DFT results

| Crystal | Space group | Case | Functional | Result |
|---|---|---|---|---|
| CuAl2Se3I | Cm | at 2 GPa | HSE | theoretical energy band gap 2.47 eV |
| Ru5 Si4 Ti1 | P4/mmm, No. 123 | - | RPA@r²SCAN | heat of formation -0.62 eV atom⁻¹ |
| Ba2 Br2 C1 N2 | C2/m, No. 12 | - | rSCAN | theoretical energy band gap 4.17 eV |
| ZnSe | P42/mnm | - | vdW-DF3-opt2 | max. Γ phonon freq. (computed cell) 227.4 1/cm |